The reaction Ru(tmm)(CO)3 → Ru(tmm)(CO)2* + CO (Ru(tmm)(CO)3 = tricarbonyl(trimethylenemethane)ruthenium) at a full inhibitor layer of butanethiol (bound by BuSH + OH* → C4H9S* + H2O; 2.7 per nm²), less one molecule per cell, on amorphous TiO2 with 4.1 OH per 100 Å² of surface (1.46 nm² supercell) was studied in r²SCAN+rVV10 (remark: not checked against measurements; one patch of a glass that a learned potential made), where its reaction energy to the adsorbed products, relative to the separated reactants equals 0.84 eV and its reaction energy from the separated reactants to the separated products equals 0.97 eV.
2H-WSe2 (P63/mmc) with As on 1.56% of the Se sites (5.0×10²⁰ cm⁻³) (bulk layered crystal, periodic array of neutral dopants, at the undoped r2SCAN+rVV10 lattice, no spin-orbit coupling) was studied in LAK on r²SCAN+rVV10 geometries (remark: not checked against measurements; the sampled k-points may miss some valleys), where its ε_v − ε_F for the undoped host with a jellium background at matched hole concentration equals 0.265 eV.
Within r²SCAN on HSE06 geometries, the complex formed by substitutional Au and a F interstitial defect (Au_Si–F_i) in c-elemental silicon (charge +1, spin 1/2, about Cs symmetry, nucleus: Si with 4 Si at 2.34 to 2.36 Å, 5.79 Å from the atom with the most spin) (remark: the isotropic part lacks core polarization) is found to have a ²⁹Si isotropic hf coupling (A_xx + A_yy + A_zz)/3 of -13.9 MHz and a ²⁹Si anisotropic HFCC A_aniso (A∥ = A_iso + 2A_aniso) of -2.02 MHz.
the H interstitial at the a-SiO2/a-InGaZnO4 interface, structural model 2 (z = 1.5 Å into a-SiO2 (z = 0 at interface 1), nearest bonded atoms 1 O at q = +1 and 1 O at q = -1) was studied in DFT-r2SCAN (remark: one site in one model; shallow levels aren't counted; its depth differs with its charge), where its thermodynamically stable charge state for all Fermi levels in the gap of amorphous InGaZnO4 equals 1 e.
tin-doped Si3Ge (P-4m2) containing 1.9×10²⁰ cm⁻³ of substitutional Sn_Ge (1.56% of that sublattice) (long-range-ordered alloy, periodic impurities in the neutral charge state, lattice vectors from r2SCAN before doping, defect point group -42m) was studied in DFT-r2SCAN (remark: not checked against measurements), where its mean nearest-neighbour distance of tin equals 2.534 Å, its distance of Sn from the ideal lattice position equals 0.00 Å and its average first-nearest-neighbor (1NN) distance at the host site prior to substitution equals 2.396 Å.
the gas-phase dissociative electron attachment e⁻ + WOCl4 → WCl4⁻ + O was studied in CCSD(T)//ωB97X-D3(BJ) (remark: not checked against measurements; a large triples correction), where its thermodynamic threshold (T = 0 K) equals 3.93 eV.
Within HSE06 on r²SCAN geometries, interstitial H (charge 0; as H on metal; nearest metals Zn at 1.7 Å, In at 1.8 Å, Zn at 2.7 Å, Ga at 3.3 Å and In at 3.4 Å) in amorphous In-Ga-Zn oxide (In:Ga:Zn = 1:1:2) (remark: not checked against measurements; a learned potential made the glass; the structure isn't a minimum in HSE06; this form is never the stable one in HSE06) is found to have a square root of the second central moment of the full EPR spectrum due to In, Ga and H hyperfine interactions of 32.7 mT, a standard deviation of the full EPR spectrum due to In, Ga and H hyperfine splittings excluding the largest-contributing nucleus of 20.5 mT and a spin-density participation ratio normalised to a cell of about 160 atoms of 0.050.
NH/H(1 ML, fcc)/Ru(0001) (molecular adsorption, coverage 0.99 nm⁻²) was studied in r²SCAN+rVV10 (remark: not checked against measurements; at best metastable, as a reacted form is lower in r2SCAN+rVV10; a bond of the surface opens), where its E_ad (negative values indicate attraction to the surface) equals -3.88 eV.
H_i in low-density a-InGaZnO4 (ρ = 5.53 g/cm³) (simulation cell of 168 atoms, sample ID 7) was studied in DFT-r2SCAN (remark: a learned potential made the glass; the activation energy is too high, to judge by measurements), where its E_m (long-range, from the deepest site), q = +1 equals 1.24 eV.
an isolated slab with 8 metal-atom layers built from bulk ferroelectric Pca21 HfO2 in the (011) orientation (polar along c, each face carrying 3 NH3 per 37 Å² surface cell) was studied in one-shot HSE06 on r²SCAN+rVV10 orbitals and geometries (remark: not checked against measurements; includes the effect of the field from its faces' net charge; rough, as the bare film leaves this phase), where its total-energy change on adsorption per NH3 added to the pristine slab (negative if stabilizing) equals -0.570 eV.
Ce/Ag(111) (single adatom) was studied in r²SCAN+rVV10, where its nearest-neighbor Ag distance at the saddle point of the minimum-barrier hop equals 2.88 Å, its vertical distance above the clean surface's outermost atom at the saddle of the minimum-barrier hop equals 2.30 Å, its atoms-in-molecules (AIM) charge at the saddle point of the minimum-barrier hop equals 1.34 e and its absolute Hirshfeld spin moment of the adatom at the saddle point of the easiest hop equals 1.75 Bohr magnetons.
Within PBE0-D3(BJ)//ωB97X-D3(BJ), the CF2SO2OH⁻ + F dissociation channel of electron attachment to an isolated CF3SO3H molecule (parent molecule: trifluoromethanesulfonic acid) (remark: not checked against measurements) is found to have a thermodynamic threshold (T = 0 K) of 2.71 eV.